Q: What does MACE-MPA-0 (machine-learned potential) give for the barium europium antimonide Ba₂EuSb₂ (P-3m1)?
A: The ΔH_f is -0.94 eV/atom.

Task: estimate the PET-OMat-S (machine-learned potential) result for intermetallic CoAg₄Ni₃ (Pm).
Answer: ΔH_f 0.26 eV/atom

Q: What does LAK give for AgSbO (Pnma) (remark: doubtful: it includes the strain energy of another functional's geometry)?
A: The ΔH_f is -0.46 eV/atom.

Task: estimate the SevenNet-0 (machine-learned potential) result for LuGaH₄F₂ (I4/mmm).
Answer: ΔH_f -1.09 eV/atom

Q: What does rev-vdW-DF2 give for SnSbSe (Pnna)?
A: The ΔH_f is -0.14 eV/atom.

Q: What does MACE-MPA-0 (machine-learned potential) give for intermetallic Hf₄Mn₂Fe₃Co₃ (R-3m)?
A: The ΔH_f is -0.36 eV/atom.

Q: What does r2SCAN-L give for intermetallic CaNi₂Pd₂Ga₆ (Amm2) (remark: doubtful: it includes the strain energy of another functional's geometry)?
A: The ΔH_f is -0.48 eV/atom.

Task: estimate the SevenNet-l3i5 (machine-learned potential) result for the lutetium indium aluminum oxide LuInAl₂O₆ (P4/mmm).
Answer: ΔH_f -2.49 eV/atom

Q: What does PBEsol give for CaCd₂SSe₂ (Imm2)?
A: The ΔH_f is -0.98 eV/atom.

Q: What does HSE06 give for the lithium iron boride LiFe₂B₂ (I4/mmm) (remark: doubtful: it includes the strain energy of another functional's geometry)?
A: The ΔH_f is 0.18 eV/atom.

Q: What does r2SCAN give for K3Na2Br5 (I4/mmm)?
A: The ΔH_f is -1.97 eV/atom.

Task: estimate the r2SCAN result for the vanadium molybdenum oxide V₂MoO₆ (P-31m).
Answer: ΔH_f -2.49 eV/atom